Task: estimate the r2SCAN+rVV10 result for the reaction N-H* + Mo(NtBu)2(NMe2)2 → N-Mo(NtBu)2(NMe2)* + HNMe2 (first ligand exchange) on β-Si₃N₄ (0001) surface with NH₂ and NH densities of 6.0 and 6.0 nm⁻², respectively (1.50 nm² cell).
Answer: H-N distance at the transition state (a bond that the reaction forms) 1.26 Å, Mo-N distance at the transition state (a bond that the reaction forms) 2.31 Å, N-H distance at the transition state (a bond that the reaction breaks) 1.34 Å, Mo-N distance at the transition state (a bond that the reaction breaks) 2.20 Å and lower bound on the transition state's imaginary frequency 1171 cm-1

Q: What does r2SCAN+rVV10 give for the reaction O-H* + Zr(NMe2)4 → O-Zr(NMe2)3* + HNMe2 (first ligand exchange) on hydroxylated monoclinic HfO2(-111), with 2.3 terminal OH and 2.3 bridging OH per nm² (1.31 nm² cell)?
A: The H-N distance at the transition state (a bond that the reaction forms) is 1.41 Å, the Zr-O distance at the transition state (a bond that the reaction forms) is 2.15 Å, the O-H distance at the transition state (a bond that the reaction breaks) is 1.14 Å, the Zr-N distance at the transition state (a bond that the reaction breaks) is 2.32 Å and the lower bound on the transition state's imaginary frequency is 467 cm-1.

Task: estimate the r2SCAN+rVV10 result for the reaction In-O-H* + Hf(NMe2)4 → In-O-Hf(NMe2)3* + HNMe2 (next cycle's ligand exchange; following O-H* + InMe3 → O-InMe2* + CH4 and then O-InMe2* + H2O → O-InMe(OH)* + CH4 and then O-InMe(OH)* + H2O → O-In(OH)2* + CH4; the grafted In is bonded to one O and one OH of the surface) on α-cristobalite SiO₂(101) with single silanols (one OH per surface Si) at 4.9 per nm² (1.63 nm² cell).
Answer: H-N distance at the transition state (a bond that the reaction forms) 1.50 Å, Hf-O distance at the transition state (a bond that the reaction forms) 2.11 Å, O-H distance at the transition state (a bond that the reaction breaks) 1.10 Å, Hf-N distance at the transition state (a bond that the reaction breaks) 2.18 Å and lower bound on the transition state's imaginary frequency 550 cm-1

Q: What does r2SCAN+rVV10 give for the reaction butanal → C4H7O* + H* (by C-H scission, with the H going to the surface's N) on pristine TiN(100) (1.16 nm² cell)?
A: The H-N distance at the transition state (a bond that the reaction forms) is 1.33 Å, the C-H distance at the transition state (a bond that the reaction breaks) is 1.43 Å and the lower bound on the transition state's imaginary frequency is 1336 cm-1.

Q: What does r2SCAN+rVV10 give for the reaction N-H* + SiMe3(NMe2) → N-SiMe3* + HNMe2 (first ligand exchange) on AlN(10-10), with one NH2 on each top Al and one H on each top N (0.93 nm² cell)?
A: The H-N distance at the transition state (a bond that the reaction forms) is 1.17 Å, the Si-N distance at the transition state (a bond that the reaction forms) is 2.23 Å, the N-H distance at the transition state (a bond that the reaction breaks) is 1.44 Å, the Si-N distance at the transition state (a bond that the reaction breaks) is 1.94 Å and the lower bound on the transition state's imaginary frequency is 739 cm-1.

Task: estimate the r2SCAN+rVV10 result for the reaction O-H* + (O)2Hf(NEtMe)2* → (O)3Hf(NEtMe)* + HNEtMe (later ligand exchange; following O-H* + Hf(NEtMe)4 → O-Hf(NEtMe)3* + HNEtMe and then O-H* + O-Hf(NEtMe)3* → (O)2Hf(NEtMe)2* + HNEtMe; the grafted Hf is bonded to two O and one OH of the surface) on hydroxyl-terminated α-Al₂O₃(0001), 15.3 bridging OH per nm² (1.37 nm² cell).
Answer: H-N distance at the transition state (a bond that the reaction forms) 1.42 Å, O-H distance at the transition state (a bond that the reaction breaks) 1.13 Å, Hf-N distance at the transition state (a bond that the reaction breaks) 2.23 Å and lower bound on the transition state's imaginary frequency 563 cm-1

Q: What does r2SCAN+rVV10 give for the reaction Si-H* + Hf(NEtMe)4 → Si-Hf(NEtMe)3* + HNEtMe (ligand exchange on a hydrogen-ended surface) on Si(111):H with one H bonded to each outermost Si (1.15 nm² cell) (remark: crowded by its periodic images)?
A: The H-N distance at the transition state (a bond that the reaction forms) is 1.30 Å, the Hf-Si distance at the transition state (a bond that the reaction forms) is 4.55 Å, the Si-H distance at the transition state (a bond that the reaction breaks) is 1.86 Å, the Hf-N distance at the transition state (a bond that the reaction breaks) is 2.17 Å and the lower bound on the transition state's imaginary frequency is 886 cm-1.

Task: estimate the r2SCAN+rVV10 result for the reaction O-H* + Hf(NEtMe)4 → O-Hf(NEtMe)3* + HNEtMe (first ligand exchange) on hydroxylated monoclinic ZrO₂(-111) with 4.5×10¹⁴ cm⁻² bridging OH groups (1.33 nm² cell) (remark: crowded by its periodic images).
Answer: H-N distance at the transition state (a bond that the reaction forms) 1.46 Å, Hf-O distance at the transition state (a bond that the reaction forms) 2.89 Å, O-H distance at the transition state (a bond that the reaction breaks) 1.09 Å, Hf-N distance at the transition state (a bond that the reaction breaks) 2.25 Å and lower bound on the transition state's imaginary frequency 180 cm-1